ferruccite (NaBF4) (space group Cmcm, No. 63) by r2SCAN+rVV10 → static relative permittivity 3.9
NaTl2GaF6 (space group Fm-3m, No. 225) by DFT (r2SCAN) → static relative permittivity 17.3
SnICl (space group Pmn2_1, No. 31) by r2SCAN+rVV10 → static relative permittivity 36.1
Ga6S7 (space group P3m1, No. 156) by DFT (r2SCAN) → static relative permittivity 9.6
Pr2CoScO6 (space group P2_1/c, No. 14) by DFT (r2SCAN) → static relative permittivity 20.1
Sm2MoSiO8 (space group I-4) by DFT (r2SCAN) → static relative permittivity 15.2
Rb4K6Tl5Cl15 (space group C2/m) by r2SCAN+rVV10 → static relative permittivity 15.9
MgZnO2 (space group Pna2_1, No. 33) by DFT (r2SCAN) → static relative permittivity 7.0
CsLiHf2S5 (space group C2/m) by r2SCAN+rVV10 → static relative permittivity 17.0
CsC2O2 (space group C2/m, No. 12) by r2SCAN+rVV10 → static relative permittivity 5.7
CsLaF4 (space group P4/mmm, No. 123) by DFT (r2SCAN) → static relative permittivity 8.4
CaPb2TeO6 (space group R-3, No. 148) by DFT (r2SCAN) → static relative permittivity 46.0
ScTaS4 (space group P2, No. 3) by DFT (r2SCAN) → static relative permittivity 22.8
Tl6TeS2 (space group P31m, No. 157) by r2SCAN+rVV10 → static relative permittivity 28.7
Ti2NbO2N3 (space group Cmcm) by DFT (r2SCAN) → static relative permittivity 52.6
AgPaO3 (space group R-3c, No. 167) by DFT (r2SCAN) → static relative permittivity 20.5